Calculated properties

Interstitial Co in monoclinic HfO2 (P21/c) (with the pure elements as reservoirs) was studied in rev-vdW-DF2 with HSE06 band edges (remark: a lower state may be missing; not checked against measurements), where its E_form (E_F at midgap) equals 2.63 eV and its thermodynamically stable charge state at E_F = E_VBM + E_g/2 equals 2 e.
Ag in an interstitial position in monoclinic ZrO₂ (P2₁/c) (Δμ_i = 0 for all elements, relative to the elemental phases) was studied in r2SCAN with HSE06 band edges (remark: a lower state may be missing; not checked against measurements), where its E_form (E_F at midgap) equals 3.88 eV and its thermodynamically stable charge state at E_F = E_VBM + E_g/2 equals 1 e.
P on the Si site in 4H-SiC (P6₃mc) (2a site, 4-fold coordinated by C, average neighbour distance 1.88 Å, with elemental reservoirs) was studied in HSE (remark: not checked against measurements), where its E_form (E_F at midgap) equals 0.83 eV, its thermodynamically stable charge state at E_F = E_VBM + E_g/2 equals 1 e and its formation energy (charge +1, Fermi level at VBM) equals -0.74 eV.
P on the O site in triclinic ordered Hf₀.₅Zr₀.₅O₂ (P-1) (at the 2i position of the ordered alloy, a site surrounded by 1 Hf, 2 Zr and 1 O atoms at 2.20 Å on average, with chemical potentials set to their elemental values) was studied in r2SCAN with HSE06 band edges (remark: not checked against measurements), where its E_form (E_F at midgap) equals 7.07 eV and its thermodynamically stable charge state at E_F = E_VBM + E_g/2 equals 3 e.
Al in an interstitial position in ZnO (Δμ_i = 0 for all elements, relative to the elemental phases) was studied in rev-vdW-DF2 with HSE06 band edges (remark: a lower state may be missing; an unsure finite-size correction; not checked against measurements), where its E_form (E_F at midgap) equals -2.29 eV and its thermodynamically stable charge state at E_F = E_VBM + E_g/2 equals 3 e.
Within HSE, Nb on the La site in A-type La₂O₃ (Δμ_i = 0 for all elements, relative to the elemental phases) (remark: a hybrid suits this metal reservoir poorly; not checked against measurements) is found to have an E_form (E_F at midgap) of 1.68 eV, a thermodynamically stable charge state at E_F = E_VBM + E_g/2 of 2 e, a formation energy (charge +2, Fermi level at VBM) of -3.59 eV, a formation energy (charge +1, Fermi level at VBM) of 0.22 eV, a formation energy (charge -1, Fermi level at VBM) of 8.77 eV and a formation energy (charge -2, Fermi level at VBM) of 13.78 eV.
Within rev-vdW-DF2 with HSE06 band edges, W on the Al site in CuAu-ordered Ga₀.₅Al₀.₅As (P-4m2) (ordered compound, μ_i set to the pure elements) (remark: not checked against measurements) is found to have an E_form (E_F at midgap) of 3.95 eV and a thermodynamically stable charge state at E_F = E_VBM + E_g/2 of 1 e.
Within r2SCAN with HSE06 band edges, interstitial B in Ta3N5 (Cmcm) (with the pure elements as reservoirs) (remark: a lower state may be missing; not checked against measurements) is found to have an E_form (E_F at midgap) of -1.73 eV and a thermodynamically stable charge state at E_F = E_VBM + E_g/2 of 3 e.
Within rev-vdW-DF2 with HSE06 band edges, Ga on the Ce site in ceria (CeO₂) (Fm-3m) (Δμ_i = 0 for all elements, relative to the elemental phases) (remark: not checked against measurements) is found to have an E_form (E_F at midgap) of 7.84 eV and a thermodynamically stable charge state at E_F = E_VBM + E_g/2 of -1 e.
Within HSE, Ga on the Pb site in tetragonal PbTiO₃ (Δμ_i = 0 for all elements, relative to the elemental phases) (remark: not checked against measurements) is found to have an E_form (E_F at midgap) of -0.12 eV, a thermodynamically stable charge state at E_F = E_VBM + E_g/2 of 1 e, a formation energy (charge +1, Fermi level at VBM) of -1.69 eV and a formation energy (charge -1, Fermi level at VBM) of 2.75 eV.
Mo on the As site in monoclinic As₂Se₃ (4e site, 3 × Se at avg. 2.43 Å, most favorable growth limit for this defect, Δμ(Mo) = -1.8 eV, Δμ(As) = 0 eV vs. the elements) was studied in r2SCAN+rVV10 with HSE06 band edges (remark: a lower state may be missing; not checked against measurements), where its E_form (E_F at midgap) equals 2.63 eV.
Within rev-vdW-DF2 with HSE06 band edges, Cl on the N site in orthorhombic Si₂CN₄ (Aea2) (Wyckoff 8b, 1 × C at ⟨d⟩ = 1.21 Å, all Δμ = 0 relative to the elements) (remark: not converged with the cell's size; not checked against measurements) is found to have an E_form (E_F at midgap) of 1.04 eV and a thermodynamically stable charge state at E_F = E_VBM + E_g/2 of 0.00 e.
Cl on the O site in Y₃Al₅O₁₂ garnet (Δμ_i = 0 for all elements, relative to the elemental phases) was studied in HSE (remark: a lower state may be missing; not checked against measurements), where its E_form (E_F at midgap) equals 3.79 eV, its thermodynamically stable charge state at E_F = E_VBM + E_g/2 equals 1 e, its formation energy (charge +1, Fermi level at VBM) equals 0.64 eV, its formation energy (charge 0, Fermi level at VBM) equals 6.59 eV and its formation energy (charge -1, Fermi level at VBM) equals 12.66 eV.
Within r2SCAN with HSE06 band edges, Mg on Zn's site in zinc-blende ZnSe (F-43m) (with the pure elements as reservoirs) (remark: not checked against measurements) is found to have an E_form (E_F at midgap) of -1.12 eV and a thermodynamically stable charge state at E_F = E_VBM + E_g/2 of 0.00 e.
Within HSE, Pb on the Ge site in tetragonal ordered Ge₀.₂₅Si₀.₇₅ (P-4m2) (ordered compound, μ_i set to the pure elements) (remark: not checked against measurements) is found to have an E_form (E_F at midgap) of 1.32 eV, a thermodynamically stable charge state at E_F = E_VBM + E_g/2 of 0.00 e and a formation energy (charge 0, Fermi level at VBM) of 1.32 eV.
F in an interstitial position in bixbyite In₂O₃ (Δμ_i = 0 for all elements, relative to the elemental phases) was studied in r2SCAN with HSE06 band edges (remark: a lower state may be missing; not checked against measurements), where its E_form (E_F at midgap) equals -0.64 eV and its thermodynamically stable charge state at E_F = E_VBM + E_g/2 equals -1 e.
Interstitial W in BN (F-43m) (with the pure elements as reservoirs) was studied in HSE (remark: a lower state may be missing; not converged with the cell's size; a hybrid suits this metal reservoir poorly; not checked against measurements), where its E_form (E_F at midgap) equals 19.22 eV, its thermodynamically stable charge state at E_F = E_VBM + E_g/2 equals 0.00 e, its formation energy (charge +2, Fermi level at VBM) equals 14.91 eV, its formation energy (charge +1, Fermi level at VBM) equals 16.80 eV, its formation energy (charge 0, Fermi level at VBM) equals 19.22 eV and its formation energy (charge -2, Fermi level at VBM) equals 30.10 eV.
H in an interstitial position in ferroelectric LiNbO₃ (Δμ_i = 0 for all elements, relative to the elemental phases) was studied in r2SCAN with HSE06 band edges (remark: a lower state may be missing; not checked against measurements), where its E_form (E_F at midgap) equals -0.82 eV and its thermodynamically stable charge state at E_F = E_VBM + E_g/2 equals 1 e.
Within r2SCAN with HSE06 band edges, Y on the Cd site in hawleyite (CdS) (Δμ_i = 0 for all elements, relative to the elemental phases) (remark: not checked against measurements) is found to have an E_form (E_F at midgap) of -3.48 eV and a thermodynamically stable charge state at E_F = E_VBM + E_g/2 of 1 e.
B on the N site in AlN (Δμ_i = 0 for all elements, relative to the elemental phases) was studied in rev-vdW-DF2 with HSE06 band edges (remark: not checked against measurements), where its E_form (E_F at midgap) equals 7.33 eV and its thermodynamically stable charge state at E_F = E_VBM + E_g/2 equals 0.00 e.
Interstitial P in rutile MgF2 (P42/mnm) (with the pure elements as reservoirs) was studied in r2SCAN with HSE06 band edges (remark: a lower state may be missing; not checked against measurements), where its E_form (E_F at midgap) equals 6.34 eV and its thermodynamically stable charge state at E_F = E_VBM + E_g/2 equals 1 e.
Within r2SCAN+rVV10 with HSE06 band edges, Ga on the Ge site in cristobalite-like GeSe₂ (I-42d) (Δμ_i = 0 for all elements, relative to the elemental phases) (remark: not checked against measurements) is found to have an E_form (E_F at midgap) of -0.76 eV and a thermodynamically stable charge state at E_F = E_VBM + E_g/2 of -1 e.
Within r2SCAN+rVV10 with HSE06 band edges, Ta on the Ge site in rhombohedral GeTe (Δμ_i = 0 for all elements, relative to the elemental phases) (remark: not checked against measurements) is found to have an E_form (E_F at midgap) of 1.11 eV and a thermodynamically stable charge state at E_F = E_VBM + E_g/2 of 1 e.
Mg in an interstitial position in AlAs (Δμ_i = 0 for all elements, relative to the elemental phases) was studied in r2SCAN with HSE06 band edges (remark: a lower state may be missing; not checked against measurements), where its E_form (E_F at midgap) equals 1.16 eV and its thermodynamically stable charge state at E_F = E_VBM + E_g/2 equals 2 e.
Interstitial N in gamma-InSe (R3m) (with the pure elements as reservoirs) was studied in r2SCAN+rVV10 with HSE06 band edges (remark: a lower state may be missing; not checked against measurements), where its E_form (E_F at midgap) equals 2.24 eV and its thermodynamically stable charge state at E_F = E_VBM + E_g/2 equals -1 e.
Within rev-vdW-DF2 with HSE06 band edges, interstitial F in alpha-Ga2O3 (R-3c) (with the pure elements as reservoirs) (remark: a lower state may be missing; not checked against measurements) is found to have an E_form (E_F at midgap) of 1.55 eV and a thermodynamically stable charge state at E_F = E_VBM + E_g/2 of -1 e.
Au in an interstitial position in GaAs (Δμ_i = 0 for all elements, relative to the elemental phases) was studied in r2SCAN with HSE06 band edges (remark: a lower state may be missing; not checked against measurements), where its E_form (E_F at midgap) equals 2.58 eV and its thermodynamically stable charge state at E_F = E_VBM + E_g/2 equals 1 e.
Within rev-vdW-DF2 with HSE06 band edges, S on the F site in alpha-AlF₃ (R-3c) (Δμ_i = 0 for all elements, relative to the elemental phases) (remark: not checked against measurements) is found to have an E_form (E_F at midgap) of 6.85 eV and a thermodynamically stable charge state at E_F = E_VBM + E_g/2 of 0.00 e.
Pd on the Y site in bixbyite Y₂O₃ (8a site, 6-fold coordinated by O, average neighbour distance 2.28 Å, with elemental reservoirs) was studied in rev-vdW-DF2 with HSE06 band edges (remark: not checked against measurements), where its E_form (E_F at midgap) equals 9.30 eV and its thermodynamically stable charge state at E_F = E_VBM + E_g/2 equals 0.00 e.
Within HSE, C on the S site in 2H-WS₂ (Δμ_i = 0 for all elements, relative to the elemental phases) (remark: not checked against measurements) is found to have an E_form (E_F at midgap) of 3.67 eV, a thermodynamically stable charge state at E_F = E_VBM + E_g/2 of -1 e, a formation energy (charge 0, Fermi level at VBM) of 3.85 eV and a formation energy (charge -1, Fermi level at VBM) of 4.46 eV.
B on Se's site in 2H-WSe2 (P63/mmc) (with the pure elements as reservoirs) was studied in rev-vdW-DF2 with HSE06 band edges (remark: not checked against measurements), where its E_form (E_F at midgap) equals 3.03 eV and its thermodynamically stable charge state at E_F = E_VBM + E_g/2 equals -1 e.
H in an interstitial position in monoclinic WO₃ (P2₁/c) (Δμ_i = 0 for all elements, relative to the elemental phases) was studied in HSE (remark: a lower state may be missing; not checked against measurements), where its E_form (E_F at midgap) equals -1.72 eV, its thermodynamically stable charge state at E_F = E_VBM + E_g/2 equals 1 e, its formation energy (charge +1, Fermi level at VBM) equals -3.27 eV and its formation energy (charge 0, Fermi level at VBM) equals -0.33 eV.